First-principles data

monoclinic HfO2(001) after fluorination, with 7.6 F atoms/nm² in bridge sites, surface Hf atom (bonded to 4 O and 2 F, and to Cl of the adsorbate; 1.0 Å below the adsorbate-free surface's top heavy atom; Hf-O 2.02 to 2.24 Å, Hf-F 2.08 to 2.11 Å, Hf-adsorbate Cl 2.75 Å) beside intact adsorbed AlCl3, surface coverage 0.95 nm⁻² by PBEsol ΔSCF on r²SCAN+rVV10 geometries (remark: its lab check passed, but had no case like this; one of several forms of this termination; the surface is metastable, as it has a lower form; less sure for a transition metal in a compound) => binding energy offset of the hafnium 4f7/2 photoemission peak from the substrate's own peak 0.60 eV